When Si_2O≡Si dangling bond near the Si(001)/Al2O3 interface (0.6 Å into the Si from interface 2, the lower (001) face of Si against Al2O3, total charge 0, reaction: Si-H + H2O → Si-OH + H2) is calculated with HISS (remark: one path at one site in one model; not checked against measurements), the forward barrier is 1.57 eV, the reverse barrier is 1.81 eV and the reaction energy (final less initial state) is -0.24 eV.
We ran r2SCAN+rVV10 on Ge_2O≡Ge dangling bond near the Ge(001)/HfO2 interface (0.4 Å into the Ge from interface 2, the lower (001) face of Ge against HfO2, total charge 0, reaction: Ge-H + H′2 → Ge-H′ + HH′) (remark: one path at one site in one model; an end point may not be fully relaxed; more than one step, with one saddle converged; the path dips below its start; not checked against measurements) and found that its forward barrier is 0.61 eV.
We ran r2SCAN+rVV10 on an N(Al)2(Ga) dangling-bond defect near the interfaces of SiO2 with the polar faces of Al0.25Ga0.75N (0.8 Å into the Al0.25Ga0.75N from interface 2, the N face, (000-1), of Al0.25Ga0.75N against SiO2, total charge 0, reaction: N-H + H′2 → N-H′ + HH′) (remark: one path at one site in one model; not checked against measurements) and found that its forward barrier is 1.51 eV, its reverse barrier is 1.51 eV and its reaction energy (final less initial state) is 0.00 eV.
We ran HISS on near-interface oxygen vacancy in a-ZrO2/a-Al2O3 (0.1 Å into the amorphous Al2O3 from interface 1, total charge +2, reaction: H in the O vacancy + H on a nearby anion → the vacancy + H2) (remark: one path at one site in one model; may include a change elsewhere in the stack; not checked against measurements) and found that its forward barrier is 0.41 eV.